Computed values

With HSE06@PBE, we obtain for Mg2ZnSi3N6 [Cm] a computed band gap of 2.8 eV.

Calculations on the (110) face of AuLa [Pm-3m] (21.0 Å film) with PET-MAD-S 1.6 (machine-learned potential) yield a surface energy per unit area of 0.8 J m⁻².

Calculations on AlAsInP [R3m] with DFT-PBEsol yield a unit-cell parameter a of 4.088 Å and a unit-cell edge length c of 19.95 Å.

Calculations on CNbTi [P3m1] with PET-MAD-S 1.6 (machine-learned potential) (remark: doubtful: the cell is unstable against strain in DFT) yield a stiffness matrix element C44 of 20.42 GPa, a VRH Poisson's ratio of 0.380, a longitudinal sound speed in the polycrystalline material of 5.994 km s⁻¹, a transverse sound velocity v_t of the polycrystalline aggregate of 2.636 km s⁻¹ and an elastic Debye temperature θ_D of 371.1 K.